First-principles data

Within DFT-HSE06, a neutral Cu vacancy defect (v_Cu) (next to 6 Al and 3 Y) in hexagonal Al1 Cu1 Y1 (P-62m) (27-atom cell, chemical potentials of the pure elements) (remark: doubtful: it includes the strain energy of another functional's geometry) is found to have a formation energy of 1.44 eV.
Within r2SCAN+rVV10, a neutral Sb vacancy defect (v_Sb) in orthorhombic Ag2 Mn1 Sb1 Se4 (Pmn2_1) (32-atom cell, chemical potentials of the pure elements) (remark: doubtful: it includes the strain energy of another functional's geometry) is found to have a formation energy of 2.40 eV.
A neutral Zn antisite on the Ti site (Zn_Ti) (next to 4 Ga and 8 Ti) in tetragonal Ga1 Ti6 Zn1 (P4/mmm) (32-atom cell, chemical potentials of the pure elements) was studied in DFT-PBEsol, where its formation energy equals 0.25 eV.
A neutral Zr vacancy defect (v_Zr) (next to 4 C and 2 N) in orthorhombic C1 N1 Nb1 Zr1 (Pmm2) (32-atom cell, chemical potentials of the pure elements) was studied in optB88-vdW (remark: doubtful: it includes the strain energy of another functional's geometry), where its formation energy equals 5.16 eV.
A neutral S vacancy (site 4 of 6) in HfSn4S6Se4 (P3m1) (45-atom cell, from the pure elements) was studied in rVV10, where its formation energy equals 1.22 eV.
Within vdW-DF-cx, a neutral Ga interstitial in Ca2ZnGa4Al3 (P-4m2) (30-atom cell, from the pure elements) (remark: doubtful: it includes the strain energy of another functional's geometry) is found to have a formation energy of 2.05 eV.
A neutral Zr vacancy (next to 3 C and 3 N) in Zr3NbC2N2 (P-6m2) (32-atom cell, from the pure elements) was studied in r2SCAN-L (remark: doubtful: it includes the strain energy of another functional's geometry), where its formation energy equals 5.23 eV.
Within SevenNet-0 (machine-learned potential), a neutral Nb interstitial (Nb_i) in tetragonal Ca6 Nb1 O8 (I4/mmm) (30-atom cell, chemical potentials of the pure elements) is found to have a formation energy of 4.17 eV.
Within DFT-PBEsol, a neutral Ti vacancy defect (Va_Ti) (6-fold site) in rhombohedral Te6 Ti3 V1 (R-3) (30-atom cell, chemical potentials of the pure elements) is found to have a formation energy of 2.05 eV.
Within SevenNet-l3i5 (machine-learned potential), a neutral Zn vacancy (site 1 of 3) in MgCd2Zn3S6 (Cm) (36-atom cell, from the pure elements) is found to have a formation energy of 3.46 eV.
A neutral Mg vacancy (8-fold site) in Sr4Mg3Al (P4/mmm) (32-atom cell, from the pure elements) was studied in PET-MAD-S 1.6 (machine-learned potential), where its formation energy equals 0.53 eV.
A neutral S interstitial (S_i) in orthorhombic S3 Sn1 Sr1 (Cmcm) (30-atom cell, chemical potentials of the pure elements) was studied in DFT-PBEsol, where its formation energy equals 1.21 eV.
A neutral Sb antisite on the Ga site (Sb_Ga) (site 2 of 4) in monoclinic Al1 As1 Ga4 Sb4 (Cm) (30-atom cell, chemical potentials of the pure elements) was studied in DFT-PBEsol, where its formation energy equals 1.82 eV.
A neutral Al vacancy defect (v_Al) in hexagonal Al3 Nb2 Ni1 (P6_3/mmc) (36-atom cell, chemical potentials of the pure elements) was studied in MACE-MPA-0 (machine-learned potential), where its formation energy equals 2.42 eV.
A neutral Si vacancy (site 2 of 3) in Sn2Si5CGe6 (P1) (42-atom cell, from the pure elements) was studied in PET-OMAD-S (machine-learned potential), where its formation energy equals 1.74 eV.
Within optB86b-vdW, a neutral Cd antisite on the In site (Cd_In) in tetragonal As4 Cd1 In2 Si1 (I-42m) (32-atom cell, chemical potentials of the pure elements) (remark: doubtful: it includes the strain energy of another functional's geometry) is found to have a formation energy of 0.77 eV.
A neutral S interstitial (S_i) in orthorhombic Mo2 Nb1 S8 Ta1 (Pmm2) (24-atom cell, chemical potentials of the pure elements) was studied in rVV10, where its formation energy equals 2.03 eV.
Within DFT-r2SCAN, a neutral Cu antisite on the Ge site (Cu_Ge) in monoclinic Cu5 Ge1 (C2/m) (supercell size: 36 atoms, chemical potential limit: Cu-rich) is found to have a formation energy of 0.02 eV.
A neutral Mo vacancy (site 2 of 4) in Mo15Co (Pm-3m) (32-atom cell, Mo-rich) was studied in DFT-r2SCAN, where its formation energy equals 3.19 eV.
Within PET-MAD-S 1.6+D3(BJ) (machine-learned potential), a neutral Se vacancy defect (v_Se) (site 3 of 3) in triclinic Ag2 S1 Se3 Si1 Sr1 (P1) (32-atom cell, chemical potentials of the pure elements) is found to have a formation energy of 2.38 eV.
A neutral Pt vacancy in Hf4FePt (P4/mcc) (24-atom cell, from the pure elements) was studied in DFT-PBEsol, where its formation energy equals 3.50 eV.
A neutral Na antisite on the Ba site (Na_Ba) in rhombohedral Ba3 Na1 O6 Sb1 (R-3c) (44-atom cell, chemical potentials of the pure elements) was studied in optPBE-vdW (remark: doubtful: it includes the strain energy of another functional's geometry), where its formation energy equals 4.33 eV.
Neutral interstitial H (H_i) in rhombohedral O6 Sn1 Sr4 (R-3c) (44-atom cell, chemical potentials of the pure elements) was studied in optB88-vdW (remark: doubtful: it includes the strain energy of another functional's geometry), where its formation energy equals 1.87 eV.
Within SevenNet-l3i5 (machine-learned potential), a neutral Ti vacancy defect (v_Ti) (11-fold site) in trigonal Co1 S2 Ti6 (P31m) (27-atom cell, chemical potentials of the pure elements) is found to have a formation energy of 1.22 eV.
Neutral interstitial Li (Li_i) in trigonal Co1 H6 K2 Mg1 (P-3) (30-atom cell, chemical potentials of the pure elements) was studied in DFT-r2SCAN, where its formation energy equals 0.89 eV.
A neutral P vacancy defect (v_P) (next to 3 Hf and 6 Os) in trigonal Hf1 Os1 P1 (P31m) (27-atom cell, chemical potentials of the pure elements) was studied in PET-OMAD-S (machine-learned potential), where its formation energy equals 1.41 eV.
Within BEEF-vdW, a neutral Ti antisite on the Zn site (Ti_Zn) (next to 1 Ti, 6 Zn and 7 Zr) in orthorhombic Ti1 Zn6 Zr5 (Cmmm) (36-atom cell, chemical potentials of the pure elements) (remark: doubtful: it includes the strain energy of another functional's geometry) is found to have a formation energy of 1.13 eV.
A neutral In vacancy defect (v_In) (site 2 of 7) in triclinic As1 In7 P1 Sb5 (P1) (28-atom cell, chemical potentials of the pure elements) was studied in DFT-PBEsol, where its formation energy equals 2.23 eV.
A neutral He interstitial in alpha-UO3 (P-3m1) (36-atom cell, O-rich) was studied in DFT-HSE06 (remark: doubtful: it includes the strain energy of another functional's geometry), where its formation energy equals 0.92 eV.
A neutral Cd antisite on the Zn site (Cd_Zn) (site 2 of 2) in monoclinic Cd2 Mg3 O7 Zn2 (Cm) (42-atom cell, chemical potentials of the pure elements) was studied in MACE-MPA-0 (machine-learned potential), where its formation energy equals 1.00 eV.
Within DFT-PBEsol, a neutral Sn interstitial (Sn_i) in tetragonal Sn4 Ta1 Ti1 (I4/mcm) (24-atom cell, chemical potentials of the pure elements) is found to have a formation energy of 1.80 eV.
Within DFT-PBEsol, a neutral Al antisite on the As site (Al_As) in zinc-blende AlAs (supercell size: 32 atoms, chemical potential limit: Al-rich) (remark: doubtful: the cell isn't fully relaxed) is found to have a formation energy of 2.99 eV.